crystal & space group & method & remark & electron effective mass [electron masses] \\
\hline
Hf$_{2}$PtSe$_{4}$Te$_{2}$ & Cm & r²SCAN+D3(BJ) & doubtful & 1.59 \\
BeCdSSe & P3m1 & PBEsol+D3(BJ) & - & 0.15 \\
MgTe & Fm-3m & HSE12 & doubtful & 0.22 \\
La$_{3}$YO$_{6}$ & Cm & r2SCAN & - & 1.28 \\
K$_{2}$LiRhF$_{6}$ & Fm-3m & r2SCAN & - & 3.02 \\
Cs$_{2}$PdTe$_{2}$ & Immm & r²SCAN+rVV10 & - & 0.67 \\
Ca$_{2}$LaInSe$_{4}$ & P2/m & HSE06 & - & 0.47 \\
Ca$_{2}$Ga$_{2}$O$_{5}$ & Ima2 & r2SCAN & - & 0.33 \\